{"formula": "tetragonal copper nitroprusside (FeCuC5N6O)", "xc": "r2SCAN meta-GGA", "lowest photon energy hν with α ≥ 10 μm⁻¹ [eV]": 3.144, "reflectivity R(λ = 589 nm) [%]": 9.624, "589 nm refractive index": 1.899, "extinction coefficient at 589 nm": 0.011, "193 nm refractive index": 1.957, "extinction coefficient at 193 nm": 0.416}
{"formula": "Cd2PbSe2Te", "sg": "P3m1, no. 156", "xc": "SCAN", "lowest photon energy hν with α ≥ 10 μm⁻¹ [eV]": 1.841, "reflectivity R(λ = 589 nm) [%]": 29.34, "589 nm refractive index": 3.162, "extinction coefficient at 589 nm": 0.760, "193 nm refractive index": 1.645, "extinction coefficient at 193 nm": 1.509}
{"formula": "Al4CO4", "sg": "Cmc21, no. 36", "case": "+0.5% uniaxial strain along [100]", "observed": "unstrained Al4CO4 (orthorhombic): refractive index = 2.01 (at 589 nm, greatest principal value)", "xc": "r2SCANh", "lowest photon energy hν with α ≥ 10 μm⁻¹ [eV]": 5.939, "reflectivity R(λ = 589 nm) [%]": 7.659, "589 nm refractive index": 1.765, "extinction coefficient at 589 nm": 0.000, "193 nm refractive index": 2.173, "extinction coefficient at 193 nm": 0.185}
{"formula": "ordered Sr0.5Ca0.5Bi2O4", "sg": "Cm, no. 8", "xc": "SCAN+rVV10", "lowest photon energy hν with α ≥ 10 μm⁻¹ [eV]": 3.289, "reflectivity R(λ = 589 nm) [%]": 17.39, "589 nm refractive index": 2.431, "extinction coefficient at 589 nm": 0.000, "193 nm refractive index": 1.970, "extinction coefficient at 193 nm": 1.234}
{"formula": "zinc-blende MgSe", "sg": "F-43m", "case": "+3% biaxial strain in the (001) plane, other dimensions held", "observed": "unstrained MgSe (phase not stated): refractive index = 2.44 (at 589 nm)", "xc": "GGA-PBEsol", "lowest photon energy hν with α ≥ 10 μm⁻¹ [eV]": 3.543, "reflectivity R(λ = 589 nm) [%]": 18.43, "589 nm refractive index": 2.505, "extinction coefficient at 589 nm": 0.003, "193 nm refractive index": 2.262, "extinction coefficient at 193 nm": 1.764}
{"formula": "Ba2TiGeO6", "sg": "P4/mmm, no. 123", "case": "on the lattice of Ba2ZrGeO6", "xc": "HSE12s", "lowest photon energy hν with α ≥ 10 μm⁻¹ [eV]": 4.260, "reflectivity R(λ = 589 nm) [%]": 14.79, "589 nm refractive index": 2.249, "extinction coefficient at 589 nm": 0.000, "193 nm refractive index": 1.727, "extinction coefficient at 193 nm": 0.770}
{"formula": "LiYO2", "sg": "P4/nmm, no. 129", "xc": "MGGAC", "lowest photon energy hν with α ≥ 10 μm⁻¹ [eV]": 5.827, "reflectivity R(λ = 589 nm) [%]": 9.632, "589 nm refractive index": 1.900, "extinction coefficient at 589 nm": 0.006, "193 nm refractive index": 2.356, "extinction coefficient at 193 nm": 0.476}
{"formula": "AgAlGeS4", "sg": "I-4, no. 82", "xc": "DFT-LDA", "lowest photon energy hν with α ≥ 10 μm⁻¹ [eV]": 2.391, "reflectivity R(λ = 589 nm) [%]": 27.02, "589 nm refractive index": 3.165, "extinction coefficient at 589 nm": 0.036, "193 nm refractive index": 2.347, "extinction coefficient at 193 nm": 1.818}
{"formula": "PtTl2F6", "sg": "P-3m1", "case": "+1.5% uniaxial strain along [1-100]", "xc": "r2SCANh", "lowest photon energy hν with α ≥ 10 μm⁻¹ [eV]": 3.753, "reflectivity R(λ = 589 nm) [%]": 10.14, "589 nm refractive index": 1.935, "extinction coefficient at 589 nm": 0.000, "193 nm refractive index": 2.515, "extinction coefficient at 193 nm": 0.286}
{"formula": "B2 SrTe", "case": "at 2 GPa", "observed": "SrTe (Fm-3m) at ambient pressure: refractive index = 2.46 (at 535 nm)", "xc": "rMGGAC", "lowest photon energy hν with α ≥ 10 μm⁻¹ [eV]": 2.471, "reflectivity R(λ = 589 nm) [%]": 24.28, "589 nm refractive index": 2.943, "extinction coefficient at 589 nm": 0.033, "193 nm refractive index": 1.706, "extinction coefficient at 193 nm": 2.062}
{"formula": "ordered AuIn0.5Al0.5S0.5Se1.5", "sg": "P1, no. 1", "xc": "TASK", "lowest photon energy hν with α ≥ 10 μm⁻¹ [eV]": 3.431, "reflectivity R(λ = 589 nm) [%]": 19.16, "589 nm refractive index": 2.557, "extinction coefficient at 589 nm": 0.000, "193 nm refractive index": 2.099, "extinction coefficient at 193 nm": 1.656}
{"formula": "LiCuPb2Cl6", "sg": "R3", "xc": "r2SCAN meta-GGA", "lowest photon energy hν with α ≥ 10 μm⁻¹ [eV]": 3.365, "reflectivity R(λ = 589 nm) [%]": 13.59, "589 nm refractive index": 2.168, "extinction coefficient at 589 nm": 0.000, "193 nm refractive index": 2.208, "extinction coefficient at 193 nm": 1.612}
{"formula": "CrSi2", "sg": "Fddd, no. 70", "case": "+3.38% shear strain between [010] and [100]", "observed": "CrSi2 (P6222): refractive index = 0.946 (at 163.1 nm, polycrystalline film, synchrotron ellipsometry)", "xc": "r2SCAN meta-GGA", "lowest photon energy hν with α ≥ 10 μm⁻¹ [eV]": 0.978, "reflectivity R(λ = 589 nm) [%]": 50.30, "589 nm refractive index": 4.381, "extinction coefficient at 589 nm": 2.511, "193 nm refractive index": 2.655, "extinction coefficient at 193 nm": 3.931}
{"formula": "Sc2Al3InN6", "sg": "P1, no. 1", "xc": "GGA-PBEsol", "lowest photon energy hν with α ≥ 10 μm⁻¹ [eV]": 3.472, "reflectivity R(λ = 589 nm) [%]": 20.75, "589 nm refractive index": 2.673, "extinction coefficient at 589 nm": 0.000, "193 nm refractive index": 1.873, "extinction coefficient at 193 nm": 1.806}
{"formula": "IrAsTe", "sg": "Pca21, no. 29", "case": "-1.5% uniaxial strain along [010]", "xc": "r2SCAN meta-GGA", "lowest photon energy hν with α ≥ 10 μm⁻¹ [eV]": 1.945, "reflectivity R(λ = 589 nm) [%]": 47.56, "589 nm refractive index": 5.331, "extinction coefficient at 589 nm": 0.765, "193 nm refractive index": 1.638, "extinction coefficient at 193 nm": 2.671}
{"formula": "orthorhombic BaSiO3", "observed": "refractive index = 1.67", "xc": "HSE06 hybrid DFT", "lowest photon energy hν with α ≥ 10 μm⁻¹ [eV]": 7.537, "reflectivity R(λ = 589 nm) [%]": 6.286, "589 nm refractive index": 1.669, "extinction coefficient at 589 nm": 0.000, "193 nm refractive index": 1.889, "extinction coefficient at 193 nm": 0.000}